Computed values

formula & case & theory & remark & result \\
\hline
glassy In$_2$O$_3$ & In atom (bonded to 5 O; to 6 O without the defect; 2.46 Å from the defect) at an O vacancy (charge 0; the missing O was bonded to 4 In; nearest metals In at 2.0 Å, In at 2.2 Å, In at 2.5 Å, In at 2.5 Å and In at 3.4 Å) & LAK on r²SCAN geometries & such values missed their lab check, which had only other elements; a learned potential made the glass; it may ionize in a larger cell & quadrupole coupling C_Q of ¹¹⁵In 201 MHz \\
In-Ga-Zn oxide (amorphous, 10:1:1 metal atomic ratio) & In atom (bonded to 5 O and 1 H; to 6 O without the defect; 2.20 Å from the defect) at an O vacancy holding one H (charge +1; as H on metal; the missing O was bonded to 1 In, 1 Ga and 1 Zn; nearest metals Ga at 1.8 Å, Zn at 2.0 Å, In at 2.2 Å, In at 3.3 Å and In at 3.7 Å) & HSE06 on r²SCAN geometries & such values missed their lab check, which had only other elements; a learned potential made the glass; the structure isn't a minimum in HSE06 & quadrupole coupling C_Q of ¹¹⁵In 222 MHz \\
amorphous In-Zn oxide (In:Zn = 2:1) & In atom (bonded to 6 O at 2.09 to 2.42 Å), defect-free, quenched sample 7 & r2SCAN & such values missed their lab check, which had only other elements; a learned potential made the glass & quadrupole coupling C_Q of ¹¹⁵In 218 MHz; field-gradient asymmetry η 0.65 \\
In-Ga-Zn oxide (amorphous, 4:2:3 metal atomic ratio) & In atom (bonded to 6 O; 3.91 Å from the defect) at an O vacancy (charge 0; the missing O was bonded to 1 In, 1 Ga and 1 Zn; nearest metals Ga at 1.7 Å, Zn at 1.9 Å, In at 2.4 Å, Zn at 3.0 Å and Zn at 3.5 Å) & HSE06 on r²SCAN geometries & such values missed their lab check, which had only other elements; a learned potential made the glass; the sign means little, as η is near 1 & quadrupole coupling C_Q of ¹¹⁵In 118 MHz \\
amorphous oxide of In and Zn in the atomic ratio 1:2 & In atom (bonded to 6 O at 2.15 to 2.38 Å), undefected host, quenched structure no. 4 & r2SCAN & such values missed their lab check, which had only other elements; a learned potential made the glass & quadrupole coupling C_Q of ¹¹⁵In -105 MHz; field-gradient asymmetry η 0.88 \\
amorphous In-Ga-Zn oxide (In:Ga:Zn = 3:2:1) & In atom (bonded to 5 O and 1 H; to 5 O without the defect; 2.17 Å from the defect) at interstitial H (charge -1; as H on metal; nearest metals In at 1.9 Å, In at 2.2 Å, In at 2.7 Å, In at 2.8 Å and Ga at 2.9 Å) & HSE06 on r²SCAN geometries & such values missed their lab check, which had only other elements; a learned potential made the glass; usually not the lowest form at this charge & quadrupole coupling C_Q of ¹¹⁵In -198 MHz \\
amorphous oxide of In and Ga in the atomic ratio 1:1 & In atom (bonded to 5 O at 2.07 to 2.18 Å), undefected host, quenched structure no. 7 & r2SCAN & such values missed their lab check, which had only other elements; a learned potential made the glass & quadrupole coupling C_Q of ¹¹⁵In 216 MHz; field-gradient asymmetry η 0.76 \\
amorphous In-Ga-Zn oxide (In:Ga:Zn = 3:1:2) & In atom (with a share of the trapped electrons; neighbours O at 2.12, 2.14, 2.30 and 2.37 Å; nearest metal In at 2.87 Å; 1.69 Å from the defect) at an O vacancy with one H 4.0 Å away (charge -1; as H on metal; the missing O was bonded to 2 In and 2 Zn; the metals nearest to the vacant site are In at 1.3 Å, In at 1.7 Å, In at 2.8 Å, Zn at 3.8 Å and Ga at 3.8 Å) & HSE06 on r²SCAN geometries & such values missed their lab check, which had only other elements; a learned potential made the glass; metals trap two of the electrons, and in HSE06 such forms are almost never as stable as charge +1 & quadrupole coupling C_Q of ¹¹⁵In 393 MHz; field-gradient asymmetry η 0.49 \\
amorphous oxide of In and Zn in the atomic ratio 5:1 & In atom (bonded to 5 O; to 6 O without the defect; 2.43 Å from the defect) at an O vacancy holding two H (charge 0; as two H on metals; the missing O was bonded to 2 In and 1 Zn; nearest metals Zn at 1.9 Å, In at 2.2 Å, In at 2.4 Å, Zn at 3.2 Å and In at 3.4 Å) & HSE06 on r²SCAN geometries & such values missed their lab check, which had only other elements; a learned potential made the glass; the structure isn't a minimum in HSE06 & quadrupole coupling C_Q of ¹¹⁵In -316 MHz \\
In-Ga-Zn oxide (amorphous, 2:1:3 metal atomic ratio) & In atom (bonded to 5 O; 3.34 Å from the defect) at interstitial H (charge +1; as a hydroxyl; nearest metals Zn at 2.4 Å, In at 2.5 Å, Zn at 2.7 Å, In at 2.7 Å and Ga at 3.0 Å) & HSE06 on r²SCAN geometries & such values missed their lab check, which had only other elements; a learned potential made the glass; includes a lasting rearrangement of the glass & quadrupole coupling C_Q of ¹¹⁵In -171 MHz \\
In-Ga-Zn oxide (amorphous, 5:1:6 metal atomic ratio) & In atom (bonded to 6 O at 2.12 to 2.26 Å), undefected host, quenched structure no. 7 & r2SCAN & such values missed their lab check, which had only other elements; a learned potential made the glass & quadrupole coupling C_Q of ¹¹⁵In -121 MHz; field-gradient asymmetry η 0.58 \\
In-Ga-Zn oxide (amorphous, 2:3:1 metal atomic ratio) & In atom (with a share of the trapped electrons; neighbours O at 2.12, 2.14, 2.16 and 2.42 Å; nearest metal Ga at 2.80 Å; 2.63 Å from the defect) at interstitial H (charge -1; as a hydroxyl; nearest metals Zn at 2.4 Å, Zn at 2.5 Å, In at 2.6 Å, Ga at 2.9 Å and Ga at 3.3 Å) & HSE06 on r²SCAN geometries & such values missed their lab check, which had only other elements; a learned potential made the glass; metals trap two of the electrons, and in HSE06 such forms are almost never as stable as charge +1; includes a lasting rearrangement of the glass & quadrupole coupling C_Q of ¹¹⁵In -167 MHz; field-gradient asymmetry η 0.25 \\
amorphous oxide of In and Ga in the atomic ratio 2:1 & In atom (neighbours O at 2.11, 2.13, 2.15, 2.24, 2.25 and 2.39 Å; nearest metal In at 3.35 Å; 3.11 Å from the defect) at interstitial H (charge +1; as a hydroxyl; nearest metals Ga at 2.4 Å, In at 2.6 Å, Ga at 2.9 Å, In at 2.9 Å and In at 3.1 Å) & LAK on r²SCAN geometries & such values missed their lab check, which had only other elements; a learned potential made the glass & quadrupole coupling C_Q of ¹¹⁵In 194 MHz; field-gradient asymmetry η 0.47 \\
amorphous In-Ga-Zn oxide (In:Ga:Zn = 4:1:1) & In atom (bonded to 5 O and 1 H; to 5 O without the defect; 2.29 Å from the defect) at an O vacancy holding one H (charge -1; as H on metal; the missing O was bonded to 3 In; nearest metals In at 2.0 Å, In at 2.1 Å, In at 2.3 Å, In at 3.1 Å and In at 3.3 Å) & r2SCAN & such values missed their lab check, which had only other elements; a learned potential made the glass; metals trap two of the electrons, and in HSE06 such forms are almost never as stable as charge +1; includes a lasting rearrangement of the glass & quadrupole coupling C_Q of ¹¹⁵In 223 MHz; field-gradient asymmetry η 0.54 \\
amorphous In-Ga-Zn oxide (In:Ga:Zn = 1:2:1) & In atom (bonded to 5 O; 3.08 Å from the defect) at an O vacancy holding one H (charge -1; as H on metal; the missing O was bonded to 1 In and 2 Ga; nearest metals Ga at 1.7 Å, Ga at 2.1 Å, Ga at 2.5 Å, In at 3.2 Å and In at 3.4 Å) & HSE06 on r²SCAN geometries & such values missed their lab check, which had only other elements; a learned potential made the glass; metals trap two of the electrons, and in HSE06 such forms are almost never as stable as charge +1; includes a lasting rearrangement of the glass & quadrupole coupling C_Q of ¹¹⁵In -300 MHz \\
amorphous In-Ga oxide (In:Ga = 3:1) & In atom (bonded to 6 O; to 7 O without the defect; 2.67 Å from the defect) at an O vacancy (charge +2; the missing O was bonded to 4 In; nearest metals In at 2.5 Å, In at 2.6 Å, In at 2.7 Å, In at 2.8 Å and Ga at 2.9 Å) & HSE06 on r²SCAN geometries & such values missed their lab check, which had only other elements; a learned potential made the glass & quadrupole coupling C_Q of ¹¹⁵In 195 MHz \\
In-Ga-Zn oxide (amorphous, 2:1:1 metal atomic ratio) & In atom (bonded to 5 O and 1 H; to 5 O without the defect; 1.98 Å from the defect) at an O vacancy holding one H (charge -1; as H on metal; the missing O was bonded to 1 Ga and 2 Zn; nearest metals Zn at 1.6 Å, Ga at 1.6 Å, Zn at 2.6 Å, Zn at 2.7 Å and Zn at 3.4 Å) & LAK on r²SCAN geometries & such values missed their lab check, which had only other elements; a learned potential made the glass; it may ionize in a larger cell; metals trap two of the electrons, and in HSE06 such forms are almost never as stable as charge +1 & quadrupole coupling C_Q of ¹¹⁵In 194 MHz \\
amorphous oxide of In and Ga in the atomic ratio 1:2 & In atom (bonded to 4 O; to 5 O without the defect; 2.73 Å from the defect) at an O vacancy holding two H (charge +2; as one H on metal and a hydroxyl; the missing O was bonded to 2 In and 1 Ga; nearest metals Ga at 1.9 Å, In at 2.7 Å, Ga at 3.0 Å, Ga at 3.2 Å and In at 3.4 Å) & HSE06 on r²SCAN geometries & such values missed their lab check, which had only other elements; a learned potential made the glass & quadrupole coupling C_Q of ¹¹⁵In 298 MHz \\
In-Ga-Zn oxide (amorphous, 3:1:1 metal atomic ratio) & In atom (bonded to 5 O; 3.17 Å from the defect) at an O vacancy holding one H (charge -1; as H on metal; the missing O was bonded to 2 In, 1 Ga and 1 Zn; nearest metals Zn at 2.0 Å, Ga at 2.1 Å, In at 2.3 Å, In at 2.5 Å and In at 3.2 Å) & HSE06 on r²SCAN geometries & such values missed their lab check, which had only other elements; a learned potential made the glass; it may ionize in a larger cell; metals trap two of the electrons, and in HSE06 such forms are almost never as stable as charge +1 & quadrupole coupling C_Q of ¹¹⁵In 284 MHz \\
In-Ga-Zn oxide (amorphous, 1:1:2 metal atomic ratio) & In atom (bonded to 5 O; 2.70 Å from the defect) at interstitial H (charge +1; as a hydroxyl; nearest metals Zn at 2.5 Å, Zn at 2.5 Å, In at 2.7 Å, In at 2.7 Å and In at 2.7 Å) & LAK on r²SCAN geometries & such values missed their lab check, which had only other elements; a learned potential made the glass; includes a lasting rearrangement of the glass & quadrupole coupling C_Q of ¹¹⁵In -257 MHz \\
In-Ga-Zn oxide (amorphous, 1:3:6 metal atomic ratio) & In atom (bonded to 5 O; 3.78 Å from the defect) at interstitial H (charge -1; as a hydroxyl; nearest metals Zn at 2.5 Å, Ga at 2.5 Å, Zn at 2.5 Å, Ga at 2.7 Å and Zn at 3.0 Å) & HSE06 on r²SCAN geometries & such values missed their lab check, which had only other elements; a learned potential made the glass; metals trap two of the electrons, and in HSE06 such forms are almost never as stable as charge +1; includes a lasting rearrangement of the glass & quadrupole coupling C_Q of ¹¹⁵In -331 MHz \\
amorphous In-Zn oxide (In:Zn = 1:1) & In atom (bonded to 5 O and 1 H; to 6 O without the defect; 1.90 Å from the defect) at an O vacancy with one H 2.0 Å away (charge -1; as H on metal; the missing O was bonded to 3 In and 1 Zn; the metals nearest to the vacant site are Zn at 1.5 Å, In at 2.0 Å, In at 2.3 Å, In at 2.8 Å and In at 3.0 Å) & HSE06 on r²SCAN geometries & such values missed their lab check, which had only other elements; a learned potential made the glass; it may ionize in a larger cell; metals trap two of the electrons, and in HSE06 such forms are almost never as stable as charge +1 & quadrupole coupling C_Q of ¹¹⁵In -232 MHz \\
In-Ga-Zn oxide (amorphous, 5:1:3 metal atomic ratio) & In atom (bonded to 6 O; 3.49 Å from the defect) at an O vacancy holding one H (charge +1; as H on metal; the missing O was bonded to 1 In, 1 Ga and 1 Zn; nearest metals Ga at 1.7 Å, Zn at 1.8 Å, In at 2.3 Å, Zn at 3.4 Å and In at 3.5 Å) & LAK on r²SCAN geometries & such values missed their lab check, which had only other elements; a learned potential made the glass & quadrupole coupling C_Q of ¹¹⁵In -137 MHz \\